First-principles data

* triclinic C1 K5 O3 Se3 Tl1 (space group #2): r2SCAN shifted to the HSE06 gap calculated absorption onset energy minus bandgap 0.04 eV, direct optical absorption onset E<sub>onset</sub> at 10 μm⁻¹ 2.79 eV, optical absorption coefficient for vertical transitions at a wavelength of 589 nm 0.00 per μm, limiting efficiency of a 0.5-micrometre-thick solar cell based on the direct absorption spectrum 11.2 %
* tetragonal H4 Ti1 V1 (space group #123): r2SCAN meta-GGA width of the energy range where the principal components of Re ε differ in sign 0.00 eV, mean imaginary part of the interband dielectric function from 800 to 2500 nm 25